ordered Sc0.25In0.25Al0.5N (Cmmm, orthorhombic), at 6 GPa by DD-r2SCANH -> calculated E_gap 3.77 eV
V3Co4Si (Pmmm) by SOGGA -> calculated E_gap 0.00 eV
Cu (R-3m) by DFT-HSE06 -> calculated E_gap 0.00 eV [measured: Cu (Fm-3m): band gap 0 eV (a metal, no gap)]
La6BiSe8 (Fm-3m, cubic) by DFT (LDA) -> calculated E_gap 0.00 eV